DFT results

substitutional nitrogen impurity (N_O) in amorphous InGaZnO₄, Fermi level at the conduction band minimum, against ½N2 and ½O2 by HSE06 (relaxed in HSE06) (remark: a learned potential made the glass; not checked against measurements, and a related check on crystals missed) -> std. dev. of formation energy over sites, q = +1 0.41 eV, std. dev. of formation energy over sites, q = 0 0.21 eV, std. dev. of formation energy over sites, q = -1 0.21 eV